Computed values

## RhCl₃ adsorbed on silicon-terminated RhSi(011) with the MnP structure (lattice axes b < a < c) and a precoverage of 8.2 I per nm², surface cell area 1.58 nm²
rev-vdW-DF2 results
remark: the layer rearranges into a higher form than its reference, and a lower one may exist
net Bader charge on the adsorbate: -1.44 e
work function change on adsorption: 0.16 eV
highest harmonic wavenumber of the adsorbate: 353 cm-1

## zircon-type HfSiO₄, cobalt atom occupying a hafnium lattice site (Co_Hf), charge 0, spin 5/2, about Cs symmetry, nucleus: O with 1 Si at 1.64 Å, 1 Co at 2.12 Å and 1 Hf at 2.22 Å, 2.12 Å from the atom with the most spin
HSE06 results
net p spin on the atom (in its PAW sphere): 0.075 electrons

## CO on the InP(100) 2×2 reconstruction, P-dimer terminated, one H per dimer, molecular adsorption, coverage 0.72 nm⁻²
r2SCAN+rVV10 results
remark: not checked against measurements; at best metastable, as a reacted form is lower in r2SCAN+rVV10; a bond of the surface opens
adsorption energy (negative if bound): -0.24 eV

## cubic diamond (C), rhodium substitutional (Rh_C), charge -1, atom: C with 3 C at 1.43 to 1.51 Å and 1 Rh at 1.83 Å, 1.8 Å from the defect
r2SCAN ΔSCF results
remark: such values missed their lab check; the ground state's spin is unsure; one k-point can split like atoms by about 0.3 eV
core-level C 1s binding-energy shift (relative to the perfect crystal): -3.44 eV
initial-state part of the C 1s shift (relative to the perfect crystal): -2.98 eV
final-state (screening) part of the C 1s shift (relative to the perfect crystal): -0.46 eV